Simulation summary

Calculations on interstitial Cu inside the layer in free-standing monolayer 1T-PtSe2 with rev-vdW-DF2 yield a favored charge state with the Fermi energy at the gap centre of 0.00 e.
Calculations on a Pt_i center in tungstia (WO3) (P2_1/c) with r²SCAN (remark: the spin is unsure; a lower state may be missing) yield an unpaired-spin count for q = +6 of 2, an unpaired-spin count for q = +5 of 1, an unpaired-spin count for q = +4 of 0.0, an unpaired-spin count for q = +2 of 0.0, a Pt site-projected magnetic moment inside the PAW augmentation sphere, defect charge +6 of 0.45 μ_B and a Pt site-projected magnetic moment inside the PAW augmentation sphere, defect charge +5 of 0.21 μ_B.
Calculations on a F_i center in zirconium disilicide (ZrSi2) (Cmcm) (HF/H2 atmosphere at 1 bar per gas, in the absence of compound formation) with r²SCAN+rVV10 on rescaled r²SCAN geometries (remark: not checked against measurements) yield a log10 of the fluorine solubility (atoms per host atom) at 100 °C of -29.2, a log10 of the fluorine solubility (atoms per host atom) at 400 °C of -18.3 and a log10 of the fluorine solubility (atoms per host atom) at 800 °C of -13.2.
With r²SCAN molecular dynamics, we obtain for one impact of a neutral 25 eV Ar atom on OH-passivated Si(111) surface with every top Si atom bonded to one OH (perpendicular incidence, aimed 0.1 Å off the highest Si atom, path 0.70 Å from H (2.1 Å above the top) and 0.18 Å from O (1.7 Å above the top), substrate at 0 K) (remark: not checked against measurements; a longer run might end differently; one trajectory, not a mean) a number of slab bonds broken and not re-formed between the remaining atoms after relaxation of 6 and a number of new bonds in the slab between the atoms that remain, after relaxing of 9.